Simulation summary

Pd<sub>2</sub>ZrSrSb<sub>2</sub> (space group P-3m1) was studied in r2SCAN, where its ε<sub>1</sub> at 633 nm equals 12 and its imaginary permittivity ε″ at 633 nm equals 18.

ordered Ti<sub>2</sub>In<sub>0.5</sub>Ga<sub>2.5</sub> (space group P4/m) was studied in r2SCAN, where its ε<sub>1</sub> at 633 nm equals 4.1 and its imaginary permittivity ε″ at 633 nm equals 19.